| Formula | Space group | Case | Functional | Formation energy from the elements [eV atom⁻¹] |
|---|---|---|---|---|
| Ca2LuTaO6 | Pc | - | r²SCAN | -3.45 |
| rhombohedral La6KO9 | No. 166 | - | r²SCAN | -3.37 |
| orthorhombic ZrSc2Ge3 | No. 62 | - | r²SCAN | -0.87 |
| KPd11Ag24 | Cm | - | r²SCAN | -0.02 |
| Ni8GaAl | P63/mmc | - | r²SCAN | -0.25 |
| orthorhombic GaInSb2 | No. 26 | - | r2SCAN+rVV10 | -0.18 |
| orthorhombic ThAsI | No. 62 | - | r2SCAN+rVV10 | -1.32 |
| trigonal Pt8Na | No. 164 | - | r²SCAN | -0.09 |
| orthorhombic BiKO3 | No. 62 | - | BEEF-vdW | -1.12 |
| rhombohedral Y2Cs3I9 | No. 167 | - | r²SCAN | -1.74 |
| trigonal Ti4Al2N3 | No. 164 | - | r²SCAN | -1.43 |
| orthorhombic Os2Mn3Si | No. 71 | spin polarization neglected | r²SCAN | 0.18 |